| Crystal | Space group | Method | Remark | Electronic density of states near the Fermi level (within about 0.2 eV) [states/eV per atom] |
|---|---|---|---|---|
| monoclinic FePTe<sub>3</sub> | C2/m, No. 12 | optB86b-vdW | doubtful | 0.590 |